DFT-HSE06 run on ZrVBi (space group I4/mmm, no. 139), on the lattice of ZrVSb finished: lowest ω_opt(Γ) (< 0 if imaginary) = 77.27 cm⁻¹
CHGNet 0.3.0+D3(BJ) (machine-learned potential) run on Cs2KMoBrF5 (space group I4mm, no. 107), -1.5% biaxial strain in the (001) plane finished: lowest ω_opt(Γ) (< 0 if imaginary) = 38.65 cm⁻¹
DFT-r2SCAN run on AuRh (space group P-6m2, no. 187) finished: theoretical density = 15.75 g/cm^3, mean nearest-neighbor separation = 2.795 Å, a-axis length = 2.795 Å, lattice parameter c = 4.673 Å, average nearest-neighbor distance at the 12-coordinate Au site = 2.817 Å
DFT-HSE06 run on Ag2ScAlO4 (space group P-3m1, no. 164), 1 + 1 superlattice finished: theoretical electronic band gap = 2.98 eV
PET-MAD-S 1.6 (machine-learned potential) run on YZrCu2Ga2 (space group P-6m2, no. 187) finished: formation energy from the elements = -0.57 eV per atom
DFT-PBEsol run on AgCu2Al3 (space group P-3m1, no. 164) finished: ρ × λ parallel to the c axis = 9.244 10⁻¹⁶ Ω m²
DFT-PBEsol run on CdZn3SeTe3 (space group R3m), at 8 GPa finished: lowest ω_opt(Γ) (< 0 if imaginary) = 17.67 cm⁻¹
DFT-r2SCAN run on MgSc2Au (space group Fm-3m) finished: a-axis length = 6.895 Å, theoretical density = 6.306 g/cm^3, mean nearest-neighbor separation = 2.986 Å